Calculated properties

At the revPBE+D3(BJ) level, vulcanite (CuTe) (space group Pmmn, no. 59) shows a density of states within about 0.2 eV of the Fermi level of 0.381 states/eV per atom and a mean Fermi velocity of 6.667 10⁵ m/s.
At the LDA level, MoP(101̄0) surface (space group P6₃/mmc, no. 194) (5.5-Å-thick slab) shows a density of states within about 0.2 eV of the Fermi level of 0.703 states/eV per atom.